{"compound": "ordered Hf1.5Ti0.5N", "space_group": "Amm2", "system": "under uniaxial strain of +1.2% in the [001] direction", "method": "PBEsol", "maximum distance from N to its first-shell neighbors [angstrom]": 2.233, "average lateral strain [%]": -0.235}
{"compound": "Nb2ZrHf2N5", "space_group": "Immm", "method": "PBEsol", "maximum distance from N to its first-shell neighbors [angstrom]": 2.249}
{"compound": "ordered W0.125Mo0.875N", "space_group": "P2/m", "system": "under uniaxial strain of +2% in the [100] direction", "method": "PBE", "maximum distance from N to its first-shell neighbors [angstrom]": 2.233, "average lateral strain [%]": -0.455}
{"compound": "HfTi3CN3", "space_group": "Amm2", "system": "+0.75% biaxial strain parallel to (100)", "method": "PBE", "maximum distance from N to its first-shell neighbors [angstrom]": 2.248, "strain perpendicular to the (100) plane [%]": -0.442}
{"compound": "BiSbN2Cl2", "space_group": "Cmmm", "method": "PBE", "maximum distance from N to its first-shell neighbors [angstrom]": 2.313}
{"compound": "Ga3B3N5As", "space_group": "Cm", "system": "under uniaxial strain of +0.8% in the [100] direction", "method": "PBEsol", "maximum distance from N to its first-shell neighbors [angstrom]": 1.847, "average lateral strain [%]": -0.268}
{"compound": "ordered Hf0.5Zr0.25Ti0.25N", "space_group": "Pmm2", "system": "+2% biaxial strain parallel to (001)", "method": "PBE", "maximum distance from N to its first-shell neighbors [angstrom]": 2.314, "strain perpendicular to the (001) plane [%]": -1.315}
{"compound": "InB7N8", "space_group": "Amm2", "system": "external pressure of 1 GPa", "method": "rev-vdW-DF2", "maximum distance from N to its first-shell neighbors [angstrom]": 1.568, "dilatation ΔV/V [%]": -2.678}